AlB3As4 (space group R3m), at 8 GPa by GGA-PBEsol → density of states N(E) averaged over approximately E_F ± 0.2 eV 0.128 states/eV per atom
La4CuIn3 (space group Pmm2), +1% uniaxial strain along [010], other dimensions held by GGA-PBEsol → density of states N(E) averaged over approximately E_F ± 0.2 eV 1.044 states/eV per atom, strain energy E_s 0.556 meV atom⁻¹, axial stress under uniaxial loading (tensile positive) 0.603 GPa
rhombohedral Hf2TaN2 (space group R-3m, #166) by OFR2 → density of states N(E) averaged over approximately E_F ± 0.2 eV 0.349 states/eV per atom
rhombohedral IrCu5 (space group R32, #155) by HSE12s+SOC → density of states N(E) averaged over approximately E_F ± 0.2 eV 0.333 states/eV per atom